Calculated properties

Formula & Space group & Case & Theory & Remark & Result \\
\hline
carbon & No. 227 & substitutional chromium, charge state -1, 1 unpaired electron, free-carrier scattering neglected, defect concentration 1 × 10²⁰ cm⁻³ & r2SCAN + T-matrix and Boltzmann transport & this method missed its lab check on dopants that give free carriers; leaves out scattering by the defect's spin or reorientation; rough, as its electronic state depends on the k-points & reduction in lattice thermal conductivity at room temperature 75 %; thermal resistivity increment ΔW (300 K) 1.3 m K/kW \\
4H-silicon carbide & - & hydrogen on the carbon site, 4H, C k site, -1 charge state, off-center H, free-carrier scattering neglected, defect concentration 1×10²⁰ cm⁻³, directionally averaged & PBEsol (partly with r2SCAN force constants) + T-matrix and Boltzmann transport & the same calculation in r2SCAN missed its lab check on dopants that give free carriers; the defect's scattering is probably a little low; from a small supercell, whose images affect the defect strongly; rough, as a distortion around the defect is nearly unstable & reduction in lattice thermal conductivity at room temperature 76 %; thermal resistivity increment ΔW (300 K) 7.6 m K/kW \\
zinc-blende indium(III) arsenide & No. 216 & boron at an interstitial site, N_defect = 1e20 cm^-3, charge state +1, free-carrier scattering omitted & HSE06 (partly with r2SCAN force constants) + T-matrix and Boltzmann transport & the same calculation in r2SCAN missed its lab check on dopants that give free carriers; the defect's scattering is probably a little low; from a small supercell, whose images affect the defect strongly & reduction in lattice thermal conductivity at room temperature 57 %; thermal resistivity increment ΔW (300 K) 48 m K/kW \\
beta-silicon nitride & No. 176 & aluminum on the silicon site, charge state 0, 1 unpaired electron, defect density 1e20 cm⁻³, isotropic average & HSE06 (partly with r2SCAN force constants) + T-matrix and Boltzmann transport & the same calculation in r2SCAN missed its lab check; leaves out scattering by the defect's spin or reorientation; this method makes the pure crystal's conductivity far too high; a defect's relative effect may be much too large & reduction in lattice thermal conductivity at room temperature 40 % \\